Crystal	Symmetry	Method	N(E_F) [per eV per atom]
NiPd2Cu2 intermetallic	C2/m	r²SCAN	0.57
silver manganese tantalum sulfide Ag2Mn2TaS6	C2/m	r²SCAN	0.24
Ag2PdCl5	Cmcm	r2SCAN+rVV10	0.087
Bi2SbAs	R-3m	r2SCAN+rVV10	0.13
ZrTa2Si	Cmcm	r²SCAN	0.55
lanthanum palladium selenide La5PdSe4	I4/mmm	r2SCAN+rVV10	0.69
Fe2CoPt5	Pbam	r²SCAN	0.47
WNiIr2	I4/mmm	r²SCAN	0.84